First-principles data

A Ga atom (bonded to 4 O at 1.81 to 1.87 Å) (the 3rd highest in coupling of 3 such) in amorphous Ga-Zn oxide (Ga:Zn = 5:1) (defect-free, quenched sample 5) was studied in r2SCAN with semicore states (remark: such values missed their lab check; a learned potential made the glass), where its C_Q(⁷¹Ga) equals -16.9 MHz. A Ga atom (bonded to 5 O; 3.64 Å from the defect) (the lower in coupling of 2 such) at interstitial H (charge +1; as a hydroxyl; nearest metals Ga at 2.4 Å, Ga at 2.4 Å, Ga at 2.8 Å, Zn at 2.9 Å and Ga at 3.0 Å) in amorphous In-Ga-Zn-O (In:Ga:Zn = 1:4:1) was studied in HSE06 on r2SCAN geometries (remark: such values missed their lab check; a learned potential made the glass), where its C_Q(⁷¹Ga) equals -19.1 MHz.